MgGa2Se4 (P-42m)
functional: PBEsol
remark: doubtful
⟨ε_∞⟩: 6.998
isotropically averaged refractive index n(λ → ∞): 2.645

ZnMg2Li9O3 (P-3m1, no. 164)
functional: HSE06
calculated band-gap energy: 0.00 eV

GaRuMnNb (F-43m, no. 216), -1.5% biaxial strain parallel to (001)
functional: PBEsol
crystal density: 9.749 g/cm^3
mean nearest-neighbour distance: 2.603 Å
shortest Nb nearest-neighbour distance: 2.603 Å
longest Nb bond length in the first coordination shell: 2.603 Å
lattice strain perpendicular to the (001) planes: 1.783 %

Ag2MgGeS4 (I-42m, no. 121)
functional: revM06
calculated minimum direct band gap: 3.587 eV

tantalum pentoxide (Ta2O5) (C2/m, no. 12), at 12 GPa
functional: HSE06
crystal density: 8.239 g/cm^3
mean nearest-neighbour distance: 1.894 Å
shortest Ta nearest-neighbour distance: 1.875 Å
longest Ta bond length in the first coordination shell: 2.022 Å
relative volume change: -29.49 %
measured: Ta2O5 (rhombic) at ambient pressure: density 8.2 g/cm³

TaLi2Na2O4 (C2/m, no. 12)
functional: PBEsol
volume: 11.7 Å³/atom

CoAu5Ga2Bi2 (P3m1)
functional: MACE-MPA-0 (machine-learned potential)
lowest ω_opt(Γ) (< 0 if imaginary): 18.04 cm^-1

NiTi2F9 (P-3m1, no. 164)
functional: HSE06
calculated band-gap energy: 0.00 eV

Mn3Co4Sn2 (P-3m1)
functional: PBEsol+DMFT
maximum dynamically screened moment of a d shell in the paramagnetic state: 3.478 μB
max. d-shell μ_inst: 3.641 μB

Mo5W2 (I4/mmm, no. 139)
functional: EAM (force field)
lowest ω_opt(Γ) (< 0 if imaginary): 80.00 cm^-1

copper(II) iodide (CuI2) (C2/m, no. 12)
functional: rev-vdW-DF2
density of electronic states g(E) within roughly 0.2 eV on either side of the Fermi level: 0.541 states/eV per atom
mean Fermi velocity ⟨v_F⟩: 4.791 10⁵ m/s

Ti2LaB2 (I4/mmm, no. 139)
functional: r2SCAN
density of electronic states g(E) within roughly 0.2 eV on either side of the Fermi level: 0.610 states/eV per atom

TiInAuCu2Se4 (P-42m, no. 111)
functional: PET-OMat-S (machine-learned potential)
remark: without LO-TO splitting
highest-frequency Γ mode without LO–TO splitting: 327 cm^-1

La2NiPdZn (Imm2)
functional: r2SCAN
volume: 21.7 Å³/atom

K5HF4 (R-3m, no. 166)
functional: r2SCAN
volume: 19.3 Å³/atom

GaCoFeRu (P4/nmm, no. 129)
functional: PBEsol+SOC
density of electronic states g(E) within roughly 0.4 eV on either side of the Fermi level: 0.687 states/eV per atom
maximum spin magnetic moment on a single atom: 2.712 μB
maximum on-site orbital magnetic moment (absolute value): 0.062 μB
relative energy vs. F-43m ordering: -24.73 meV/atom